First-principles data

formula & symmetry & functional & result \\
\hline
Cr$_{5}$Rh & P4/mmm & DFT-r2SCAN & interband ε2 (0.5 eV) 33; interband ε2 (0.75 eV) 21; interband ε2 (1 eV) 23; interband ε2 (1.25 eV) 27; interband ε2 (1.5 eV) 33; interband ε2 (2 eV) 26 \\
Zr3Ni & Pnma & DFT-r2SCAN & volume 20.1 Å³ per atom \\
CuTi$_{3}$V$_{2}$(PO$_{4}$)$_{6}$ & P1 & r2SCAN+U & elastic constant (C45) 8.4 GPa; elastic constant (C46) -9.1 GPa; elastic constant (C56) 1.4 GPa \\
Ba$_{2}$NiC$_{2}$ & P$\bar{3}$m1 & DFT-r2SCAN & mean interband ε2 from 800 to 2500 nm 6.0 \\
HgSnSe & Cmcm & r2SCAN+rVV10 & interband ε2 (0.5 eV) 2.1; interband ε2 (0.75 eV) 7.9; interband ε2 (1 eV) 8.7; interband ε2 (1.25 eV) 11; interband ε2 (1.5 eV) 16; interband ε2 (2 eV) 23 \\
Pb3SnBr6Cl2 & C2/m & r2SCAN+rVV10 shifted to the HSE06 gap & refractive index at long wavelengths 2.20; electronic permittivity 4.86; refractive index at 589 nm 2.34; birefringence at long wavelengths 0.094; birefringence at 589 nm 0.116; Abbe number 11 \\
LiAuF$_{6}$ (lithium hexafluoroaurate) & R$\bar{3}$ & DFT-r2SCAN & bulk over shear modulus 1.40; longitudinal sound speed 3.04 km/s; transverse sound speed 1.84 km/s; mean sound speed 2.03 km/s; Debye temperature 263 K; minimum lattice thermal conductivity 0.71 W/(m K) \\
Ca$_{4}$Rh & Pm$\bar{3}$m & DFT-r2SCAN & colour CIELAB (L*) 81; colour CIELAB (a*) -6; colour CIELAB (b*) 11; colour CIELAB (C*) 13 \\
K$_{3}$TlNp$_{2}$O$_{9}$ & P$\bar{3}$m1 & DFT-r2SCAN & volume 15.3 Å³ per atom \\
LiAlMo$_{2}$O$_{8}$ (lithium aluminum molybdate) & P$\bar{1}$ & DFT-r2SCAN & bulk over shear modulus 1.81; longitudinal sound speed 5.62 km/s; transverse sound speed 3.17 km/s; mean sound speed 3.52 km/s; Debye temperature 452 K; minimum lattice thermal conductivity 1.2 W/(m K) \\
AlWO$_{4}$ & C2/m & r2SCAN+U & field gradient Vzz (Al) 0.53 ×10²¹ V/m²; field gradient's asymmetry (Al) 0.12; quadrupole coupling size (Al) 1.86 MHz; highest NQR line (Al) 0.557 MHz; field gradient Vzz (W) -2.66 ×10²¹ V/m²; field gradient's asymmetry (W) 0.70 \\
C$_{4}$H$_{6}$N$_{10}$ & P2$_{1}$/c & r2SCAN+rVV10 & electrons per atom (filled shells, C 2p) 1.9; band centre from the valence band top (filled shells, C 2p) -6.66 eV; electrons per atom (filled shells, H 1s) 0.5; band centre from the valence band top (filled shells, H 1s) -8.49 eV; electrons per atom (filled shells, N 2p) 3.6; band centre from the valence band top (filled shells, N 2p) -5.36 eV \\